Relaxed structures from a DFT study of Ge on In's site at the P core of the Lomer edge dislocation in InP (F-43m)

They can include metastable forms and reference structures, such as a clean host or a free molecule. Learned potentials proposed many of the starting structures, and made any amorphous part.

The defect in the dipole's cell (GeIn279P280, charge -1), relaxed in r2SCAN:
560
Lattice="20.6708 -20.9767 -2.0937 20.6722 20.9767 2.0832 0 0 16.707" pbc="T T T"
In 20.706 -18.76 -0.006
P 22.863 -17.257 -0.007
P 18.74 -17.194 -0.005
In 21.271 -12.766 -0.005
In 25.399 -12.806 -0.008
In 17.208 -12.649 -0.005
In 13.12 -12.472 -0.017
P 27.555 -11.355 -0.008
P 23.354 -11.256 -0.006
P 19.281 -11.203 -0.006
P 11.023 -11.1 -0.007
P 15.219 -11.115 -0.012
In 8.949 -6.915 0
In 13.094 -6.915 -0.002
In 17.189 -6.834 -0.004
In 21.204 -6.741 -0.006
In 25.367 -6.73 -0.007
In 29.593 -6.663 -0.009
In 33.796 -6.662 -0.007
P 11.021 -5.537 -0.002
P 6.931 -5.434 -0.001
P 15.112 -5.434 -0.004
P 19.126 -5.23 -0.005
P 23.239 -5.224 -0.006
P 27.424 -5.171 -0.007
P 35.965 -5.176 -0.009
P 31.691 -5.075 -0.007
In 9.651 -1.226 -0.002
In 12.39 -1.225 -0.002
In 1.566 -0.762 0
In 5.723 -0.845 -0.001
In 16.318 -0.845 -0.004
In 20.472 -0.764 -0.006
In 24.672 -0.741 -0.003
In 34.427 -0.651 -0.017
In 38.695 -0.73 -0.011
In 28.924 -0.615 -0.042
P 20.234 -20.204 2.082
In 23.128 -15.784 2.081
In 19.016 -15.734 2.084
P 25.282 -14.313 2.081
P 21.121 -14.239 2.083
P 17.115 -14.085 2.082
In 19.297 -9.756 2.083
In 23.372 -9.754 2.083
In 27.552 -9.804 2.08
In 11.023 -9.695 2.084
In 15.213 -9.705 2.077
P 8.922 -8.329 2.085
P 13.121 -8.327 2.083
P 17.266 -8.262 2.081
P 25.459 -8.252 2.082
P 21.314 -8.22 2.082
P 29.619 -8.217 2.081
In 11.021 -4.129 2.087
In 7.061 -4.016 2.089
In 14.981 -4.016 2.085
In 18.898 -3.766 2.084
In 23.017 -3.738 2.082
In 36.115 -3.655 2.077
In 27.282 -3.64 2.07
In 31.697 -3.509 2.075
P 9.071 -2.58 2.087
P 12.971 -2.579 2.086
P 5.253 -2.28 2.088
P 16.79 -2.279 2.084
P 20.88 -2.219 2.082
P 25.046 -2.204 2.084
P 38.34 -2.203 2.077
P 29.373 -2.067 2.051
P 34.018 -2.102 2.077
In 8.507 2.007 2.086
In 13.537 2.007 2.086
In 4.215 2.184 2.088
In 17.827 2.182 2.085
In 22.003 2.213 2.089
In 26.072 2.254 2.095
In 37.304 2.254 2.08
In 33.462 2.748 2.071
In 29.897 2.775 2.085
P 11.024 3.205 2.086
P 6.463 3.611 2.087
P 15.583 3.609 2.085
P 19.851 3.716 2.086
P 23.969 3.778 2.087
P 27.788 4.074 2.091
P 35.573 4.061 2.079
P 31.69 4.468 2.093
In 8.947 8.006 2.086
In 13.102 8.005 2.085
In 17.321 8.168 2.084
In 21.452 8.205 2.082
In 25.521 8.312 2.071
In 29.586 8.53 2.086
P 11.025 9.599 2.086
P 15.166 9.619 2.085
P 19.369 9.714 2.082
P 23.445 9.761 2.077
P 27.485 9.875 2.078
In 25.524 14.148 2.083
In 17.351 14.242 2.085
In 21.51 14.237 2.083
P 23.586 15.749 2.083
P 19.475 15.752 2.083
In 20.707 -18.76 4.17
P 22.864 -17.258 4.17
P 18.742 -17.195 4.171
In 21.272 -12.765 4.172
In 25.4 -12.805 4.169
In 17.208 -12.651 4.171
In 13.133 -12.45 4.174
P 27.554 -11.354 4.169
P 23.355 -11.255 4.172
P 19.282 -11.204 4.171
P 11.022 -11.099 4.174
P 15.232 -11.101 4.173
In 8.95 -6.922 4.175
In 13.094 -6.92 4.173
In 17.185 -6.84 4.172
In 21.204 -6.74 4.17
In 25.372 -6.724 4.166
In 29.593 -6.658 4.167
In 33.795 -6.658 4.168
P 11.021 -5.541 4.174
P 6.932 -5.439 4.175
P 15.111 -5.437 4.172
P 19.122 -5.234 4.171
P 23.239 -5.224 4.17
P 27.429 -5.16 4.162
P 35.965 -5.175 4.166
P 31.691 -5.068 4.165
In 9.651 -1.226 4.174
In 12.39 -1.226 4.174
In 1.569 -0.763 4.176
In 5.724 -0.846 4.175
In 16.317 -0.847 4.173
In 20.471 -0.767 4.172
In 24.682 -0.735 4.173
In 34.439 -0.651 4.167
In 38.702 -0.732 4.167
In 28.949 -0.65 4.165
P 7.935 0.616 4.175
P 14.107 0.616 4.174
P 3.756 0.739 4.176
P 18.287 0.737 4.172
P 22.479 0.769 4.174
P 26.685 0.841 4.174
P 36.7 0.842 4.168
P 30.575 1.374 4.156
P 32.805 1.371 4.159
In 11.023 4.801 4.174
In 6.657 5.103 4.175
In 15.387 5.102 4.173
In 19.586 5.191 4.174
In 23.697 5.243 4.174
In 27.688 5.511 4.182
In 35.691 5.497 4.167
In 31.692 5.827 4.182
P 8.923 6.439 4.175
P 13.123 6.439 4.174
P 17.433 6.661 4.174
P 21.594 6.734 4.172
P 25.591 6.898 4.173
P 29.586 7.134 4.171
P 33.799 7.131 4.168
In 11.023 11.164 4.174
In 15.166 11.172 4.174
In 19.347 11.219 4.171
In 23.421 11.216 4.166
In 27.496 11.282 4.169
P 17.261 12.72 4.172
P 25.443 12.72 4.169
P 13.097 12.759 4.175
P 21.404 12.751 4.169
In 19.697 17.239 4.173
In 23.815 17.214 4.172
P 21.834 18.759 4.171
P 20.234 -20.204 6.259
In 23.128 -15.784 6.258
In 19.015 -15.734 6.259
P 25.282 -14.314 6.258
P 21.12 -14.24 6.259
P 17.115 -14.084 6.259
In 19.298 -9.755 6.259
In 27.553 -9.801 6.257
In 11.024 -9.694 6.264
In 15.213 -9.704 6.268
In 23.375 -9.749 6.259
P 8.922 -8.329 6.265
P 13.122 -8.326 6.263
P 17.267 -8.261 6.264
P 21.315 -8.219 6.259
P 25.462 -8.244 6.258
P 29.619 -8.214 6.257
In 11.021 -4.129 6.261
In 7.061 -4.017 6.262
In 14.98 -4.017 6.26
In 18.896 -3.768 6.259
In 23.015 -3.738 6.259
In 27.272 -3.656 6.259
In 36.118 -3.659 6.255
In 31.699 -3.516 6.256
P 9.071 -2.58 6.262
P 12.971 -2.579 6.262
P 5.253 -2.28 6.263
P 16.788 -2.28 6.26
P 20.877 -2.221 6.259
P 25.044 -2.206 6.26
P 38.342 -2.206 6.254
P 29.365 -2.103 6.256
P 34.023 -2.107 6.256
In 8.507 2.007 6.263
In 13.536 2.007 6.262
In 4.216 2.183 6.264
In 17.826 2.182 6.26
In 22.004 2.214 6.261
In 26.079 2.257 6.259
In 37.305 2.255 6.255
In 29.909 2.745 6.264
In 33.469 2.747 6.253
P 11.023 3.204 6.262
P 6.463 3.611 6.263
P 15.582 3.609 6.262
P 19.85 3.716 6.262
P 23.97 3.779 6.259
P 27.804 4.067 6.261
P 35.577 4.063 6.254
P 31.688 4.459 6.257
In 8.946 8.007 6.263
In 13.099 8.007 6.263
In 17.315 8.17 6.263
In 21.443 8.209 6.26
In 25.501 8.335 6.261
In 29.582 8.532 6.258
P 11.022 9.601 6.263
P 15.161 9.622 6.264
P 19.362 9.717 6.261
P 23.428 9.776 6.261
P 27.481 9.879 6.259
In 25.524 14.143 6.259
In 17.351 14.243 6.261
In 21.513 14.231 6.261
P 19.478 15.749 6.26
P 23.588 15.746 6.259
In 20.705 -18.76 8.347
P 22.863 -17.258 8.346
P 18.739 -17.195 8.348
In 21.272 -12.765 8.347
In 25.4 -12.806 8.346
In 17.208 -12.649 8.346
P 27.555 -11.354 8.345
P 23.355 -11.255 8.346
P 19.282 -11.203 8.348
In 8.95 -6.915 8.35
In 13.094 -6.915 8.349
In 17.189 -6.833 8.349
In 21.205 -6.74 8.348
In 29.593 -6.658 8.346
In 33.795 -6.657 8.348
P 15.113 -5.434 8.35
P 19.127 -5.229 8.349
P 23.24 -5.224 8.347
P 35.965 -5.174 8.346
P 31.69 -5.068 8.349
In 9.651 -1.227 8.35
In 16.316 -0.847 8.349
In 20.471 -0.767 8.348
In 24.682 -0.735 8.347
In 34.439 -0.651 8.346
In 38.703 -0.733 8.342
In 28.949 -0.649 8.346
P 18.287 0.737 8.348
P 22.479 0.768 8.347
P 26.685 0.841 8.343
P 36.701 0.842 8.343
P 32.806 1.37 8.347
In 19.586 5.191 8.349
In 23.697 5.243 8.345
In 27.688 5.511 8.339
In 35.691 5.498 8.341
In 31.692 5.827 8.333
P 21.594 6.734 8.348
P 25.591 6.898 8.349
P 29.586 7.134 8.345
P 33.799 7.131 8.346
In 27.496 11.282 8.349
P 25.443 12.721 8.35
In 19.699 17.238 8.348
In 23.815 17.213 8.347
P 21.835 18.759 8.348
In 13.12 -12.471 8.364
P 11.024 -11.1 8.355
P 15.219 -11.114 8.357
In 25.372 -6.724 8.35
P 11.022 -5.537 8.351
P 6.931 -5.434 8.352
P 27.429 -5.16 8.356
In 12.39 -1.226 8.35
In 1.569 -0.763 8.353
In 5.724 -0.846 8.352
P 7.936 0.615 8.351
P 14.107 0.615 8.35
P 3.756 0.739 8.353
P 30.575 1.374 8.37
In 11.023 4.8 8.351
In 6.657 5.103 8.352
In 15.387 5.102 8.35
P 8.923 6.439 8.351
P 13.123 6.439 8.351
P 17.433 6.661 8.351
In 11.023 11.167 8.352
In 15.164 11.174 8.352
In 19.346 11.219 8.351
In 23.421 11.216 8.356
P 17.26 12.721 8.351
P 13.096 12.763 8.352
P 21.403 12.752 8.353
P 20.229 -20.203 10.436
In 23.127 -15.784 10.435
In 19.016 -15.733 10.435
P 25.282 -14.314 10.434
P 21.12 -14.239 10.435
P 17.116 -14.082 10.436
In 19.298 -9.755 10.436
In 23.372 -9.754 10.435
In 27.553 -9.804 10.433
In 11.023 -9.685 10.437
In 15.216 -9.697 10.437
P 8.922 -8.321 10.44
P 13.123 -8.322 10.438
P 17.27 -8.258 10.437
P 25.459 -8.252 10.435
P 21.315 -8.22 10.436
P 29.62 -8.217 10.433
In 11.022 -4.127 10.439
In 7.061 -4.014 10.44
In 14.981 -4.014 10.438
In 18.899 -3.764 10.438
In 23.017 -3.738 10.435
In 36.116 -3.656 10.434
In 27.282 -3.64 10.447
In 31.697 -3.509 10.439
P 9.072 -2.578 10.439
P 12.972 -2.578 10.44
P 5.253 -2.279 10.441
P 16.79 -2.279 10.438
P 20.881 -2.218 10.438
P 25.046 -2.204 10.436
P 38.339 -2.203 10.432
P 34.018 -2.104 10.436
In 8.507 2.006 10.44
In 13.537 2.007 10.438
In 4.215 2.183 10.441
In 17.827 2.182 10.436
In 22.002 2.213 10.433
In 26.072 2.254 10.423
In 37.303 2.254 10.43
In 33.463 2.748 10.435
In 29.897 2.774 10.442
P 11.024 3.204 10.439
P 6.462 3.61 10.44
P 15.583 3.609 10.438
P 19.851 3.716 10.438
P 23.969 3.778 10.432
P 27.788 4.073 10.43
P 35.573 4.061 10.43
P 31.69 4.467 10.421
In 8.947 8.006 10.439
In 13.102 8.006 10.44
In 17.321 8.168 10.44
In 21.452 8.205 10.439
In 29.586 8.53 10.43
P 11.024 9.6 10.439
P 15.165 9.62 10.44
P 19.369 9.714 10.439
P 23.445 9.761 10.446
P 27.485 9.875 10.44
In 25.524 14.148 10.436
In 17.35 14.244 10.439
In 21.51 14.236 10.439
P 23.587 15.749 10.437
P 19.476 15.752 10.439
P 29.374 -2.066 10.46
In 25.521 8.312 10.451
In 20.7 -18.759 12.524
P 22.86 -17.258 12.523
P 18.735 -17.191 12.525
In 21.271 -12.766 12.524
In 25.4 -12.806 12.522
In 17.208 -12.649 12.524
In 13.128 -12.448 12.527
P 27.555 -11.355 12.522
P 23.354 -11.257 12.524
P 19.282 -11.203 12.524
P 11.025 -11.088 12.528
P 15.228 -11.103 12.526
In 8.95 -6.913 12.529
In 13.094 -6.914 12.527
In 17.189 -6.834 12.526
In 21.204 -6.74 12.524
In 25.368 -6.73 12.523
In 29.593 -6.663 12.522
In 33.796 -6.662 12.522
P 11.022 -5.536 12.528
P 6.931 -5.433 12.529
P 15.112 -5.434 12.527
P 19.126 -5.23 12.526
P 23.239 -5.224 12.524
P 27.424 -5.171 12.525
P 35.965 -5.177 12.521
P 31.691 -5.075 12.521
In 9.651 -1.225 12.528
In 12.39 -1.225 12.528
In 1.566 -0.761 12.53
In 5.723 -0.845 12.529
In 16.319 -0.845 12.527
In 20.473 -0.763 12.527
In 24.672 -0.741 12.524
In 34.427 -0.652 12.529
In 38.694 -0.729 12.52
P 7.935 0.616 12.529
P 14.109 0.616 12.526
P 3.754 0.739 12.53
P 18.29 0.738 12.524
P 22.483 0.771 12.522
P 26.673 0.84 12.512
P 36.688 0.848 12.521
P 32.766 1.382 12.534
In 11.026 4.8 12.528
In 6.658 5.103 12.529
In 15.395 5.101 12.528
In 19.6 5.188 12.529
In 23.716 5.234 12.524
In 27.735 5.479 12.528
In 35.698 5.497 12.512
In 31.67 5.803 12.509
P 8.925 6.439 12.528
P 13.129 6.437 12.528
P 17.444 6.658 12.528
P 21.612 6.727 12.527
P 25.629 6.866 12.546
P 29.591 7.141 12.53
P 33.781 7.103 12.543
In 11.024 11.164 12.528
In 15.166 11.171 12.528
In 19.348 11.218 12.527
In 23.42 11.22 12.527
In 27.497 11.289 12.523
P 17.262 12.719 12.527
P 25.443 12.724 12.525
P 13.098 12.758 12.527
P 21.403 12.754 12.527
In 19.697 17.241 12.527
In 23.815 17.215 12.525
P 21.833 18.76 12.525
In 28.924 -0.615 12.554
P 30.534 1.478 12.636
P 20.229 -20.203 14.613
In 23.127 -15.784 14.611
In 19.016 -15.734 14.614
P 25.282 -14.314 14.611
P 21.12 -14.239 14.613
P 17.116 -14.082 14.613
In 19.298 -9.755 14.613
In 23.372 -9.754 14.612
In 27.552 -9.805 14.61
In 11.022 -9.685 14.618
In 15.216 -9.697 14.615
P 8.922 -8.321 14.617
P 13.123 -8.322 14.616
P 17.27 -8.258 14.614
P 25.459 -8.252 14.612
P 21.315 -8.22 14.613
P 29.62 -8.219 14.61
In 11.021 -4.127 14.617
In 7.061 -4.014 14.618
In 14.98 -4.015 14.615
In 18.897 -3.765 14.614
In 23.014 -3.739 14.613
In 27.268 -3.657 14.612
In 36.118 -3.661 14.609
In 31.696 -3.523 14.61
P 9.071 -2.578 14.616
P 12.971 -2.578 14.616
P 5.253 -2.279 14.618
P 16.789 -2.279 14.615
P 20.879 -2.219 14.613
P 25.042 -2.205 14.614
P 38.337 -2.202 14.608
P 29.362 -2.1 14.609
P 34.015 -2.113 14.61
In 8.508 2.007 14.617
In 13.547 2.008 14.616
In 4.213 2.184 14.618
In 17.852 2.184 14.614
In 22.058 2.217 14.615
In 26.148 2.236 14.612
In 37.302 2.254 14.609
In 33.488 2.735 14.606
Ge 30.007 2.799 14.616
P 11.029 3.204 14.616
P 6.462 3.61 14.617
P 15.6 3.608 14.615
P 19.888 3.713 14.615
P 24.049 3.777 14.613
P 27.99 3.971 14.614
P 35.57 4.072 14.608
P 31.627 4.393 14.611
In 8.948 8.006 14.616
In 13.103 8.005 14.616
In 17.322 8.167 14.616
In 21.453 8.204 14.614
In 25.515 8.327 14.614
In 29.587 8.546 14.612
P 11.025 9.599 14.616
P 15.167 9.619 14.616
P 19.37 9.713 14.614
P 23.44 9.769 14.614
P 27.484 9.884 14.612
In 25.524 14.148 14.613
In 17.351 14.242 14.615
In 21.511 14.237 14.615
P 23.587 15.75 14.613
P 19.476 15.752 14.615
P 30.534 1.481 16.595
P 7.936 0.616 16.705
P 14.109 0.615 16.705
P 3.755 0.739 16.707
P 18.29 0.738 16.704
P 22.483 0.77 16.706
P 26.673 0.84 16.712
P 36.69 0.848 16.697
P 32.766 1.384 16.679
In 11.026 4.8 16.704
In 6.658 5.103 16.705
In 15.395 5.101 16.702
In 19.6 5.188 16.702
In 23.716 5.234 16.702
In 27.734 5.478 16.7
In 35.697 5.497 16.704
In 31.67 5.803 16.712
P 8.925 6.439 16.705
P 13.129 6.437 16.704
P 17.444 6.658 16.703
P 21.612 6.727 16.7
P 25.629 6.867 16.684
P 29.591 7.141 16.693
P 33.78 7.103 16.678
In 11.024 11.163 16.704
In 15.167 11.171 16.704
In 19.348 11.218 16.702
In 23.42 11.22 16.702
In 27.497 11.289 16.702
P 17.262 12.719 16.703
P 25.443 12.724 16.701
P 13.098 12.758 16.705
P 21.403 12.754 16.702
In 19.696 17.242 16.703
In 23.814 17.215 16.702
P 21.833 18.76 16.702
